Calculated properties

formula; symmetry; method; result
Ba2Pd6BiAs; #166; r2SCAN meta-GGA; "number of electrons in occupied 6p states per Bi atom 3.7; DOS-weighted average of E − EF over occupied Bi 6p states -3.22 eV; number of electrons in occupied 4s states per As atom 1.5; DOS-weighted average of E − EF over occupied As 4s states -12.25 eV; number of electrons in occupied 4p states per As atom 3.7; DOS-weighted average of E − EF over occupied As 4p states -4.13 eV"
Gd2CoAl4Ge2; #139; r2SCAN meta-GGA; "number of electrons in occupied 3p states per Al atom 2.0; DOS-weighted average of E − EF over occupied Al 3p states -3.91 eV; number of electrons in occupied 4s states per Ge atom 1.3; DOS-weighted average of E − EF over occupied Ge 4s states -8.76 eV; number of electrons in occupied 4p states per Ge atom 2.9; DOS-weighted average of E − EF over occupied Ge 4p states -2.89 eV"
Ba4Bi2S; C2/m; r²SCAN+rVV10; "number of electrons in occupied 5p states per Ba atom 6.0; centre of gravity of the occupied Ba 5p states with respect to the top of the valence band -13.87 eV; number of electrons in occupied 6s states per Bi atom 1.8; centre of gravity of the occupied Bi 6s states with respect to the top of the valence band -9.55 eV; number of electrons in occupied 6p states per Bi atom 4.9; centre of gravity of the occupied Bi 6p states with respect to the top of the valence band -1.06 eV"
K3Pb2PaTe6; #12; r²SCAN+rVV10; "number of electrons in occupied 3p states per K atom 6.0; centre of gravity of the occupied K 3p states with respect to the top of the valence band -13.62 eV; number of electrons in occupied 6s states per Pb atom 2.0; centre of gravity of the occupied Pb 6s states with respect to the top of the valence band -6.94 eV; number of electrons in occupied 6p states per Pb atom 1.7; number of electrons in occupied 6d states per Pa atom 2.8"
C11H17N5O; #2; r²SCAN+rVV10; "number of electrons in occupied 2p states per C atom 2.8; centre of gravity of the occupied C 2p states with respect to the top of the valence band -4.12 eV; number of electrons in occupied 1s states per H atom 0.7; centre of gravity of the occupied H 1s states with respect to the top of the valence band -4.34 eV; number of electrons in occupied 2p states per O atom 4.7; centre of gravity of the occupied O 2p states with respect to the top of the valence band -2.56 eV"
C44H28LiN4; P-1; r²SCAN+rVV10; "number of electrons in occupied 2p states per C atom 2.8; centre of gravity of the occupied C 2p states with respect to the top of the valence band -5.02 eV; number of electrons in occupied 2p states per N atom 3.6; centre of gravity of the occupied N 2p states with respect to the top of the valence band -3.56 eV; number of electrons in occupied 1s states per H atom 0.7; centre of gravity of the occupied H 1s states with respect to the top of the valence band -6.33 eV"
double perovskite Sr2InTaO6; -; r2SCAN meta-GGA; "number of electrons in occupied 2p states per O atom 5.1; centre of gravity of the occupied O 2p states with respect to the top of the valence band -1.64 eV"
La5Co2Pd; #140; r2SCAN meta-GGA; "number of electrons in occupied 5d states per La atom 2.3; DOS-weighted average of E − EF over occupied La 5d states -1.71 eV; number of electrons in occupied 4f states per La atom 0.2; DOS-weighted average of E − EF over occupied La 4f states -1.28 eV; number of electrons in occupied 3d states per Co atom 7.9; DOS-weighted average of E − EF over occupied Co 3d states -1.58 eV"
TiFePtGa; F-43m; r2SCAN meta-GGA; "number of electrons in occupied 3d states per Ti atom 2.9; DOS-weighted average of E − EF over occupied Ti 3d states -2.43 eV; number of electrons in occupied 3d states per Fe atom 6.9; DOS-weighted average of E − EF over occupied Fe 3d states -1.77 eV; number of electrons in occupied 5d states per Pt atom 8.9; DOS-weighted average of E − EF over occupied Pt 5d states -4.48 eV"
Ba2AuSi2; #12; r2SCAN meta-GGA; "number of electrons in occupied 5p states per Ba atom 6.0; DOS-weighted average of E − EF over occupied Ba 5p states -13.79 eV; number of electrons in occupied 5d states per Au atom 9.7; DOS-weighted average of E − EF over occupied Au 5d states -4.84 eV; number of electrons in occupied 3p states per Si atom 3.6; DOS-weighted average of E − EF over occupied Si 3p states -2.17 eV"
Cu12Sb3AsS16; #38; r2SCAN meta-GGA; "number of electrons in occupied 3d states per Cu atom 9.7; DOS-weighted average of E − EF over occupied Cu 3d states -2.32 eV; number of electrons in occupied 5s states per Sb atom 1.5; DOS-weighted average of E − EF over occupied Sb 5s states -11.08 eV; number of electrons in occupied 5p states per Sb atom 2.5; number of electrons in occupied 4s states per As atom 1.6"
NaHF2; Pnnm; r2SCAN meta-GGA; "number of electrons in occupied 1s states per H atom 0.3; centre of gravity of the occupied H 1s states with respect to the top of the valence band -4.51 eV; number of electrons in occupied 2p states per F atom 5.7; centre of gravity of the occupied F 2p states with respect to the top of the valence band -0.78 eV"